Simulation summary

With PBEsol on r²SCAN geometries, we obtain for the (111) extrinsic stacking fault in CdTe (space group F4̄3m) (remark: not checked against measurements) a fault energy of 11.8 mJ/m².
With HSE06 on r²SCAN geometries, we obtain for the (111) coherent twin boundary in ZnSe (space group F4̄3m) (rotation twin, with 10×10²⁰ conduction electrons per cubic centimetre) (remark: not checked against measurements; the cell has little or no gap) a fault energy of 10.6 mJ/m².
With DFT-r2SCAN, we obtain for the three-layer twin on (111) in AlSb (space group F4̄3m) (for the two interfaces together) (remark: not checked against measurements) a fault energy of 26.5 mJ/m² and a fault energy before relaxation of 27.5 mJ/m².
Calculations on the growth-type intrinsic stacking fault (I1) on (0001) in InP (space group P6₃mc) with DFT-r2SCAN (remark: not checked against measurements) yield a fault energy of -11.2 mJ/m² and a fault energy before relaxation of -11.0 mJ/m².
Calculations on the antiphase boundary on (110) in GaP (space group F-43m) (after sliding sideways from the ideal structure, with 2×10²⁰ free electrons per cm³) with PBEsol on r²SCAN geometries (remark: not checked against measurements) yield a fault energy of 493 mJ/m².
Calculations on the coherent twin boundary through the cations on (111) in ZrC (space group Fm-3m) with LDA on r²SCAN geometries (remark: not checked against measurements) yield a fault energy of 712 mJ/m².
With PBEsol on r²SCAN geometries, we obtain for the (111) intrinsic SF in a zincblende Al₀.₂₅In₀.₇₅As mixed crystal with randomly distributed alloy atoms (no segregation) (remark: the same calculation in r2SCAN missed its lab check) a fault energy of 26.4 mJ/m².
Calculations on the (0001) extrinsic stacking fault in GaN (space group P6₃mc) with HSE06 on r²SCAN geometries (remark: not checked against measurements) yield a fault energy of 107 mJ/m².